As2S3 (P-1); r2SCAN+D3, for its lowest face; surface formation energy per unit area 0.19 J m⁻²
tetragonal Ag₂CdSiS₄ (No. 82); r2SCAN+rVV10, for its lowest face; surface formation energy per unit area 0.52 J m⁻²
LiNbO3-type lead nickelate; r2SCAN+U, for its lowest face; surface formation energy per unit area 1.28 J m⁻²; E_vac − E_VBM for this surface 6.55 eV
cubic Sc₃VO₆ (No. 206); r2SCAN, for its lowest face; surface formation energy per unit area 1.12 J m⁻²; E_vac − E_VBM for this surface 3.98 eV
orthorhombic Ba₅Zn₆ (No. 65); r2SCAN+rVV10, for its lowest face; surface formation energy per unit area 0.40 J m⁻²; WF 2.16 eV
orthorhombic Sc₃Sb₂Se (No. 71); r2SCAN+rVV10, for its lowest face; surface formation energy per unit area 0.69 J m⁻²; WF 3.70 eV
TaMn2B4 (Immm); r2SCAN, for its lowest face; surface formation energy per unit area 2.19 J m⁻²; WF 3.40 eV
ScNbGe (P4/nmm); r2SCAN, for its lowest face; surface formation energy per unit area 1.13 J m⁻²; WF 2.56 eV
T2-MgAl₂C₂; r2SCAN, for its lowest face; surface formation energy per unit area 1.36 J m⁻²; E_vac − E_VBM for this surface 4.01 eV
trigonal AgAsTeO₆ (No. 163); r2SCAN, for its lowest face; surface formation energy per unit area 0.40 J m⁻²; E_vac − E_VBM for this surface 5.64 eV
tetragonal Zr₂Sb (No. 139); r2SCAN, for its lowest face; surface formation energy per unit area 1.28 J m⁻²; WF 3.81 eV
Ca5Ir3O12 (P-62m); r2SCAN, for its lowest face; surface formation energy per unit area 0.97 J m⁻²; WF 5.16 eV
tetragonal YZr₄N₅ (No. 87); r2SCAN, for its lowest face; surface formation energy per unit area 1.45 J m⁻²; WF 1.91 eV
cubic VMo₃ (No. 225); r2SCAN, for its lowest face; surface formation energy per unit area 3.06 J m⁻²; WF 4.59 eV
V2SiC (P63/mmc); r2SCAN, for its lowest face; surface formation energy per unit area 2.05 J m⁻²; WF 4.10 eV
rhombohedral Zr₃C₂ (No. 166); PBEsol, for its lowest face; surface formation energy per unit area 1.55 J m⁻²; WF 4.45 eV
FeB-type YPt (Pnma); r2SCAN, for its lowest face; surface formation energy per unit area 1.15 J m⁻²; WF 3.39 eV
tetragonal Ni₆InTe₂ (No. 107); r2SCAN+rVV10, for its lowest face; surface formation energy per unit area 0.55 J m⁻²; WF 4.48 eV
orthorhombic NaTa₃N₅ (No. 63); r2SCAN, for its lowest face; surface formation energy per unit area 1.04 J m⁻²; WF 2.04 eV
AgZn2AlTe4 (I-42m); r2SCAN+rVV10, for its lowest face; surface formation energy per unit area 0.45 J m⁻²; E_vac − E_VBM for this surface 5.44 eV
triclinic nickel(II) metavanadate; r2SCAN+U, for its lowest face; surface formation energy per unit area 0.52 J m⁻²; E_vac − E_VBM for this surface 7.80 eV
tetragonal La₇Bi₃N₂ (No. 139); r2SCAN+rVV10, for its lowest face; surface formation energy per unit area 0.52 J m⁻²; WF 2.60 eV
tetragonal La₂Ni₄ZnSi₃ (No. 115); r2SCAN, for its lowest face; surface formation energy per unit area 1.30 J m⁻²; WF 3.50 eV
rhombohedral Y₂PS (No. 166); r2SCAN+rVV10, for its lowest face; surface formation energy per unit area 0.94 J m⁻²; WF 2.74 eV